{"formula": "RbBiS2", "sg": "R3m", "xc": "optB88-vdW", "enthalpy of formation [eV/atom]": -1.05}
{"formula": "monoclinic Zr₂Te₃SeCl₄", "sg": "Cm", "case": "applied [100]–[010] shear of +1.5%", "xc": "r2SCAN", "lowest ω_opt(Γ) (< 0 if imaginary) [cm^-1]": 54.88}
{"formula": "Pt4Mg3In5", "sg": "P-43m", "xc": "LDA", "volume [A^3/atom]": 20.5}
{"formula": "monoclinic TiTa₂W", "sg": "C2", "xc": "SevenNet-l3i5 (machine-learned potential)", "volume [A^3/atom]": 17.3}